Computed values

Task: estimate the rVV10 result for Nb substituting for W (next to 3 Ge and 7 Si) in W3GeSi5 (Fmm2) (16.7% Nb).
Answer: electronic density of states near the Fermi level (within about 0.4 eV) 0.220 states/eV per atom

Task: estimate the PBEsol result for F substituting for S (6-fold site) in Nb3S4 (P63/m) (1 in 16).
Answer: electronic density of states near the Fermi level (within about 0.4 eV) 0.421 states/eV per atom

Task: estimate the r²SCAN result for Mn_{Co} in Fe3Co4Al (P4/mmm) (site fraction 1/16).
Answer: electronic density of states near the Fermi level (within about 0.4 eV) 0.317 states/eV per atom, spin polarisation of the electronic states near the Fermi level 2.17 %, net μ_spin per cell 59.39 μB and maximum local spin moment 2.978 μB

Q: What does LDA give for ScAuGa (P-62m)?
A: The electronic density of states near the Fermi level (within about 0.4 eV) is 0.366 states/eV per atom.

Q: What does optB88-vdW give for V_{Hf}^{0} (site 2 of 2) in Hf3TaFe4 (P4/mmm) (supercell of 32 atoms)?
A: The electronic density of states near the Fermi level (within about 0.4 eV) is 0.714 states/eV per atom, the spin polarisation of the electronic states near the Fermi level is 12.01 %, the net μ_spin per cell is 1.197 μB and the maximum local spin moment is 0.513 μB.

Task: estimate the HSE06 result for Se_{Ga}^{0} in ZrGaSe (P4/nmm) (supercell of 24 atoms).
Answer: electronic density of states near the Fermi level (within about 0.4 eV) 0.204 states/eV per atom

Q: What does OFR2 give for AuSnSb (Pbca)?
A: The electronic density of states near the Fermi level (within about 0.4 eV) is 0.313 states/eV per atom.

Task: estimate the HSE06 result for Mo_{Hf} in ScHfIrCu (F-43m) (site fraction 1/8).
Answer: electronic density of states near the Fermi level (within about 0.4 eV) 0.491 states/eV per atom

Q: What does r²SCAN give for Ni_{Ag} in Ti3AgCu4 (Pmm2) (site fraction 1/4)?
A: The electronic density of states near the Fermi level (within about 0.4 eV) is 0.768 states/eV per atom.

Task: estimate the mBEEF result for Sn_{Al} (site 2 of 3) in La2Au3GaAl4 (P-4m2) (with 12.5% tin).
Answer: electronic density of states near the Fermi level (within about 0.4 eV) 0.408 states/eV per atom

Task: estimate the HSE06 result for Cd_{In} (site 3 of 3) in AgIn5 (P4/mmm) (site fraction 1/20).
Answer: electronic density of states near the Fermi level (within about 0.4 eV) 0.385 states/eV per atom

Task: estimate the HSE06 result for Y2RuIr3Si4 (C222).
Answer: electronic density of states near the Fermi level (within about 0.4 eV) 0.375 states/eV per atom